With RPBE + dilute-defect thermodynamics, we obtain for Al3Nb (space group I4/mmm, tetragonal) (0.2 at.% excess Nb, D022 structure) (remark: the same calculation in r2SCAN missed its lab check on diffusion in compounds; a lower path may exist) an effective activation energy at 300 °C of diffusion by the Nb vacancy, formation plus migration (in the basal plane) of 7.01 eV and an effective activation energy at 300 °C of diffusion by the divacancy, formation plus migration (in the basal plane) of 6.43 eV. Calculations on NbSi2 (space group P6_222, hexagonal) (0.2 at.% excess Nb) with PBEsol + dilute-defect thermodynamics (remark: the same calculation in r2SCAN missed its lab check on diffusion in compounds; a lower path may exist) yield an effective activation energy at 300 °C of diffusion by the Nb vacancy, formation plus migration (in the basal plane) of 9.51 eV, an effective activation energy at 300 °C of diffusion by the Nb antisite-vacancy pair, formation plus migration (in the basal plane) of 2.20 eV, an effective activation energy at 300 °C of diffusion by the Si antisite-vacancy pair, formation plus migration (in the basal plane) of 15.43 eV, an effective activation energy at 300 °C of diffusion by the divacancy, formation plus migration (in the basal plane) of 8.28 eV and an effective activation energy at 300 °C of diffusion by the Nb interstitial, formation plus migration (in the basal plane) of 4.76 eV.